{"compound": "decomposition of surface-bound HCHO to surface-bound HCO and H on Mo(110) with 10.7 coadsorbed O atoms per nm²", "system": "A = 1.12 nm²", "method": "r²SCAN+rVV10//rev-vdW-DF2", "remark": "the same calculation in rev-vdW-DF2 missed its lab check on clean surfaces' barriers; the layer rearranges into a lower form than its reference; the layer has a lower arrangement that the search missed", "reverse activation barrier from the separately adsorbed products [eV]": 1.10}